Calculated properties

With MS0, we obtain for a tetragonal Sn2GaMgBa(100) slab (space group No. 119) (7.0 Å slab) a WF of 3.39 eV.